{"formula": "ordered Hg₀.₅Zn₀.₅Se₀.₅Te₀.₅", "sg": "Cc", "xc": "AM05", "theoretical band gap [eV]": 0.2}
{"formula": "BaZnIn", "sg": "P6₃/mmc", "xc": "PET-OMAD-S (machine-learned potential)", "elastic Debye temperature [K]": 182.0}